DFT results

compound	symmetry	case	theory	remark	result
IrW3O8	Immm	-	OFR2	-	calculated band gap 0.00 eV
infinite-layer CaCuO$_{2}$	-	fluorine substituting for oxygen (FO), 1 in 16	LDA	doubtful: it includes the strain energy of another functional's geometry	substitution energy -1.22 eV
SrAu$_{6}$Ge (10$\bar{1}$0) surface	R$\bar{3}$m	9.9 Å film	HISS	-	calculated band gap 0.00 eV
MgCu$_{2}$SiSe$_{3}$Te (010) surface	Cm	4.1 Å film	optPBE-vdW	doubtful: it includes the strain energy of another functional's geometry	surface energy 0.45 J/m²